monoclinic Tl3U2NpTe6 (C2/m)
functional: r²SCAN+rVV10 shifted to the HSE06 gap
refractive index at long wavelengths: 3.34
electronic permittivity: 11.2
refractive index at 589 nm: 2.96
birefringence at long wavelengths: 0.694
birefringence at 589 nm: 0.625
onset of direct absorption at 1 per μm: 1.12 eV

monoclinic La2BeSiN (P21/m)
functional: r2SCAN
field gradient Vzz (Be): -0.70 ×10²¹ V/m²
field gradient's asymmetry (Be): 0.88
quadrupole coupling size (Be): 0.896 MHz
highest NQR line (Be): 0.502 MHz
field gradient Vzz (Si): -0.74 ×10²¹ V/m²
field gradient's asymmetry (Si): 0.34

Sc2Sb (P4/nmm), 121Sb Mössbauer spectrum
functional: r2SCAN
isomer shift against InSb (Sb): 2.06 mm/s
quadrupole coupling (Sb): 0.16 mm/s
field gradient Vzz (Sb): -0.37 ×10²¹ V/m²
field gradient's asymmetry (Sb): 0.00

monoclinic Ti2NbC2 (C2/c)
functional: r2SCAN
elastic constant (C44): 113 GPa
elastic constant (C55): 178 GPa
elastic constant (C66): 97.7 GPa
elastic constant (C15): -28.0 GPa
elastic constant (C25): 1.0 GPa
elastic constant (C35): 0.8 GPa

VNiIr6 (Fmmm)
functional: r2SCAN
colour CIELAB (L*): 89
colour CIELAB (a*): 0.00
colour CIELAB (b*): 1
colour CIELAB (C*): 1

monoclinic Fe2Rh3Pt4 (C2/m)
functional: r2SCAN
formation energy: -0.2 eV/atom

rhombohedral ScInTeSe (R3m)
functional: r²SCAN+rVV10
quadrupole coupling size (In): 62.3 MHz
highest NQR line (In): 10.4 MHz
field gradient Vzz (Te): 7.94 ×10²¹ V/m²
field gradient's asymmetry (Te): 0.00
field gradient Vzz (Se): 3.02 ×10²¹ V/m²
field gradient's asymmetry (Se): 0.00

cubic Ni7Ga (Fm-3m)
functional: r2SCAN
states at the Fermi level: 1.05 per eV per atom